Computed values

Q: What does r²SCAN+rVV10 give for rutile-structured TiO$_2$ with 1 calcium substituted for titanium and 1 missing oxygen atom per 16 formula units (lowest arrangement found, stress-free, space group Fmm2, the ideal rutile cell's axes a ≤ b) (remark: not checked against measurements; the rutile cell can't hold a distortion that may lower it; undoped rutile TiO2 comes out much too soft; includes local shifts around the defects)?
A: The mean polar displacement of Ti along a is 0.044 Å, the mean polar displacement of Ti along b is 0.044 Å, the mean polar displacement of Ti along c is 0.000 Å and the ionic polarization from formal charges is 12.6 μC/cm².

Q: What does LDA give for Hf-doped rutile TiO$_2$ (1 Hf replacing Ti in 8 formula units) (fully strained epitaxial (110) film on SnO$_2$, monoclinic Cm phase, ideal rutile axes, a ≤ b) (remark: not checked against measurements; functionals give different space groups; for one orientation of the dopants; undoped rutile TiO2 comes out much too soft; includes local shifts around the defects)?
A: The mean polar displacement of Ti along a is 0.017 Å, the mean polar displacement of Ti along b is 0.017 Å and the mean polar displacement of Ti along c is 0.163 Å.

Task: estimate the r²SCAN+rVV10 result for a rutile-type TiO$_2$–HfO$_2$ superlattice with (110) interfaces (3/1 periodicity in cation planes, stress-free cell, space group Pm, ideal rutile frame with a ≤ b) (remark: not checked against measurements; the rutile cell can't hold a distortion that may lower it; undoped rutile TiO2 comes out much too soft).
Answer: mean polar displacement of Ti along a 0.035 Å, mean polar displacement of Ti along b 0.035 Å and mean polar displacement of Ti along c 0.016 Å

Task: estimate the PBEsol result for Ti-site-substituted CaTiO$_3$ in the perovskite structure (4 Sn per 8 f.u.) (stress-free P1 structure, one SQS configuration, axes of the pseudocubic cell with a ≤ b ≤ c) (remark: not checked against measurements; includes local shifts around the defects).
Answer: mean polar displacement of Ti along a 0.027 Å, mean polar displacement of Ti along b 0.057 Å and mean polar displacement of Ti along c 0.054 Å

Task: estimate the LDA result for anatase-type TiO$_2$ doped with 1 Ti-site Be and 2 O-site F per 16 formula units (lowest-energy configuration found, zero stress, space group P1, axes of the ideal anatase cell with a ≤ b) (remark: not checked against measurements; includes local shifts around the defects).
Answer: mean polar displacement of Ti along a 0.004 Å, mean polar displacement of Ti along b 0.009 Å and mean polar displacement of Ti along c 0.009 Å

Task: estimate the PBEsol result for anatase-phase TiO$_2$ with 2 Gd substituted for Ti and 1 O atom removed in a cell of 8 formula units (lowest-energy configuration found, zero stress, space group P1, axes of the ideal anatase cell with a ≤ b) (remark: not checked against measurements; the anatase cell is probably only metastable; the anatase cell is partly reconstructed; an anion lies between two sites, so this means little; includes local shifts around the defects).
Answer: mean polar displacement of Ti along a 0.080 Å, mean polar displacement of Ti along b 0.023 Å, mean polar displacement of Ti along c 0.003 Å and ionic polarization from formal charges 6.6 μC/cm²

Q: What does PBEsol give for rutile-structured TiO$_2$ with 2 aluminum substituted for titanium and 1 missing oxygen atom per 16 formula units (lowest-energy configuration found, (101) film strained 50% of the way to the RuO$_2$ lattice, space group P1, ideal rutile axes) (remark: not checked against measurements; the rutile cell can't hold a distortion that may lower it; for one orientation of the dopants; undoped rutile TiO2 comes out much too soft; includes local shifts around the defects)?
A: The mean polar displacement of Ti along a is 0.034 Å, the mean polar displacement of Ti along b is 0.034 Å and the mean polar displacement of Ti along c is 0.024 Å.

Q: What does r²SCAN+rVV10 give for anatase-phase TiO$_2$ with 2 Zn substituted for Ti and 2 O atoms removed in a cell of 8 formula units (lowest-energy configuration found, zero stress, space group P21, axes of the ideal anatase cell with a ≤ b) (remark: not checked against measurements; the anatase cell is probably only metastable; the anatase cell is partly reconstructed; an anion lies between two sites, so this means little; includes local shifts around the defects)?
A: The mean polar displacement of Ti along a is 0.000 Å, the mean polar displacement of Ti along b is 0.000 Å, the mean polar displacement of Ti along c is 0.015 Å and the ionic polarization from formal charges is 9.4 μC/cm².

Task: estimate the PBEsol result for (La, Al) co-substituted perovskite SrTiO$_3$ (1 La on Sr sites and 1 Al on Ti sites per 4 formula units) (lowest arrangement found, (001) film clamped to the lattice of SrMoO3, space group P1, pseudocubic axes a ≤ b) (remark: not checked against measurements; for one orientation of the dopants; omits the quantum motion that keeps real SrTiO3 non-polar; includes local shifts around the defects).
Answer: mean polar displacement of Ti along a 0.060 Å, mean polar displacement of Ti along b 0.077 Å and mean polar displacement of Ti along c 0.006 Å

Q: What does r²SCAN+rVV10 give for rutile TiO2 ((101) film at +0.5% biaxial strain, space group P1, the ideal rutile cell's axes) (remark: not checked against measurements; its symmetry isn't settled; undoped rutile TiO2 comes out much too soft)?
A: The mean polar displacement of Ti along a is 0.000 Å, the mean polar displacement of Ti along b is 0.000 Å, the mean polar displacement of Ti along c is 0.000 Å and the ionic polarization from formal charges is 0.0 μC/cm².

Task: estimate the LDA result for anatase-type TiO$_2$ doped with 1 Ti-site P and 1 O-site N per 8 formula units (lowest-energy configuration found, zero stress, space group P1, axes of the ideal anatase cell with a ≤ b) (remark: not checked against measurements; includes local shifts around the defects).
Answer: mean polar displacement of Ti along a 0.065 Å, mean polar displacement of Ti along b 0.001 Å and mean polar displacement of Ti along c 0.045 Å

Task: estimate the r²SCAN+rVV10 result for Sr-site-substituted SrTiO$_3$ in the perovskite structure (4 Ba per 8 f.u.) (one quasi-random cell, (001) film clamped to the lattice of SrRuO3, space group P42mc, pseudocubic axes a ≤ b) (remark: not checked against measurements; for one orientation of the dopants; omits the quantum motion that keeps real SrTiO3 non-polar; includes local shifts around the defects).
Answer: mean polar displacement of Ti along a 0.000 Å, mean polar displacement of Ti along b 0.000 Å and mean polar displacement of Ti along c 0.138 Å